AlN(0001), with NH2 on three in four of the top Al atoms and NH3 on the rest, carrying the product of Mo(MeCp)(CO)2(NO) → Mo(MeCp)(CO)(NO)* + CO, reaction Mo(MeCp)(CO)(NO)* + H2 → MoH(CO)(NO)* + MeCpH, supercell area 1.00 nm², p_gas = 10 Pa by transition-state theory on optB88-vdW//r2SCAN+rVV10 (remark: not checked against measurements; the adsorbed and transition states count from slightly different forms of the surface; the polar slab has an unscreened field; the reference surface relaxed to a lower form) → log10 of the rate constant of the reaction from the adsorbed state in s⁻¹ (250 °C) -3.4
a-Si3N4 surface bearing 4.3 NH2 groups and 4.3 NH groups per nm², reaction C4H11O3Si* + H2 → Si(nBu)(OH)3 + H* at a full inhibitor layer of butyltrihydroxysilane (bound by Si(nBu)(OH)3 + NH2* → SiC4H11O3* + NH3; 3.4 per nm²), supercell area 1.16 nm², p_gas = 10 Pa by transition-state theory on r2SCAN+rVV10 (remark: this method missed its lab check on layers' densities and losses; its edge-sharing tetrahedra may be unusually reactive; one patch of a glass that a learned potential made; the slab has a lower form) → Arrhenius activation energy of the reaction from the adsorbed state (250 °C) 2.82 eV, log10 of the prefactor of the reaction from the adsorbed state in s⁻¹ (250 °C) 10.8, log10 of the rate constant of the reaction from the adsorbed state in s⁻¹ (250 °C) -16.4, log10 of the reverse rate constant in s⁻¹ (250 °C) -1.3, Arrhenius activation energy of desorption of the gaseous product (250 °C) 1.13 eV, log10 of the prefactor of desorption of the gaseous product in s⁻¹ (250 °C) 20.4